Relaxed structures from a DFT study of an ordered monolayer of the thiol C12H10S (R-SH → RS* + H*, R = biphenyl-4-yl, H* on a surface anion) on bare monoclinic HfO2(-111)

They can include metastable forms, forms that only their symmetry keeps from distorting, and reference structures, such as a clean host or a free molecule. Many lattices were held, and may come from another functional. Learned potentials proposed many of the starting structures, and made any amorphous part.

A slab (24 C, 20 H, 12 Hf, 24 O and 2 S atoms), relaxed in rev-vdW-DF2 with the first 12 atoms held:
82
Lattice="6.2653 3.6776 0 -5.6051 3.6776 0 0 0 36" pbc="T T F"
O -3.946 3.174 1
O 4.985 4.093 1.448
O -1.22 4.177 1.553
Hf -2.428 2.306 1.904
O 2.559 4.306 1.949
O 1.771 1.988 2.135
Hf 3.791 2.556 2.16
Hf 0.645 3.773 2.445
Hf -5.026 3.994 2.425
O 0.221 5.776 2.943
O -0.571 2.208 3.154
O -3.358 3.061 3.492
O 3.732 2.901 4.132
O 1.038 3.861 4.504
O 0.225 0.268 4.742
Hf -0.116 5.702 5.035
O -1.394 4.1 5.188
Hf -0.293 2.262 5.3
Hf -3.342 3.508 5.488
O -2.224 1.67 5.569
Hf 2.763 3.78 5.762
O 1.77 1.829 6.039
O 1.618 5.606 6.307
O 4.487 2.847 6.628
O -0.226 2.761 7.317
O -3.003 3.592 7.605
O 2.389 3.678 7.851
Hf 1.474 1.725 8.187
Hf 2.041 5.687 8.444
O -5.375 3.799 8.452
Hf 4.514 3.228 8.58
O -2.18 1.532 8.884
Hf -1.274 3.517 8.916
O 0.142 5.126 8.999
O -2.329 5.367 9.22
O 0.385 2.517 9.855
H 0.983 2.969 10.502
S -3.07 2.821 10.862
S 3.039 3.387 11.399
H 2.982 2.071 11.733
H 0.138 0.742 11.897
C -3.458 3.724 12.341
H 0.637 4.683 12.402
C 0.917 0.647 12.661
C 2.601 4.005 13.012
H -1.502 3.203 13.098
C 1.334 4.555 13.238
C -2.462 3.672 13.337
H 4.492 3.452 13.887
C 0.689 1.121 13.956
C 3.502 3.879 14.069
H -0.271 1.594 14.185
C 0.961 4.945 14.524
C -2.709 4.13 14.624
H -0.031 5.373 14.69
C 1.651 0.998 14.976
C 3.12 4.273 15.344
H -1.94 3.995 15.389
C 1.848 4.802 15.602
H -0.67 0.648 16.238
H 3.794 4.128 16.187
C 1.352 1.339 16.383
C 0.07 1.093 16.9
H 3.333 2.037 16.899
H -0.495 4.291 16.869
C 1.488 5.128 16.996
C 2.327 1.83 17.267
H -2.856 2.324 17.466
C 0.228 4.797 17.512
C 2.437 5.698 17.862
C -0.235 1.326 18.239
H -1.23 1.083 18.621
C 2.021 2.09 18.602
C -0.07 5.009 18.858
C 0.741 1.836 19.097
H -1.046 4.706 19.246
C 2.141 5.908 19.206
H 2.784 2.517 19.257
C 0.885 5.56 19.711
H -3.376 2.687 19.86
H 0.506 2.034 20.145
H 0.653 5.721 20.767

A slab (12 C, 10 H, 12 Hf, 24 O and 1 S atoms), relaxed in rev-vdW-DF2 with the first 12 atoms held:
59
Lattice="6.2653 3.6776 0 -5.6051 3.6776 0 0 0 36" pbc="T T F"
O -3.946 3.174 1
O 4.985 4.093 1.448
O -1.22 4.177 1.553
Hf -2.428 2.306 1.904
O 2.559 4.306 1.949
O 1.771 1.988 2.135
Hf 3.791 2.556 2.16
Hf 0.645 3.773 2.445
Hf -5.026 3.994 2.425
O 0.221 5.776 2.943
O -0.571 2.208 3.154
O -3.358 3.061 3.492
O 3.725 2.892 4.136
O 1.03 3.84 4.502
O 0.233 0.271 4.731
Hf -0.123 5.704 5.053
O -1.386 4.102 5.246
Hf -0.281 2.246 5.278
O -2.223 1.675 5.543
Hf -3.345 3.493 5.484
Hf 2.77 3.784 5.762
O 1.783 1.816 6.068
O 1.624 5.597 6.265
O 4.509 2.931 6.637
O -0.25 2.644 7.313
O -3.03 3.545 7.634
O 2.426 3.668 7.874
Hf 1.482 1.691 8.214
Hf 2.01 5.652 8.482
Hf 4.48 3.211 8.636
O -5.378 3.798 8.604
O 0.031 5.083 8.612
Hf -1.246 3.487 8.831
O -2.218 1.584 9.133
O -2.361 5.319 9.305
O 0.442 2.623 9.85
H 1.017 3.274 10.335
S 1.868 5.379 11.011
H -0.394 0.437 11.278
C 0.21 5.637 11.544
C 5.284 3.26 11.632
C -0.559 4.568 12.043
H -0.15 3.556 12.054
C 4.084 3.48 12.314
H 3.738 4.506 12.432
C -1.786 4.798 12.657
C 3.327 2.423 12.845
H 1.181 0.761 13.13
H -2.329 3.944 13.07
C 2.101 2.659 13.636
C 1.09 1.682 13.712
H 2.696 4.622 14.336
C 1.925 3.849 14.367
H -0.81 1.103 14.543
C -0.042 1.88 14.503
C -0.195 3.062 15.231
C 0.791 4.049 15.152
H 0.677 4.982 15.709
H -1.082 3.219 15.849
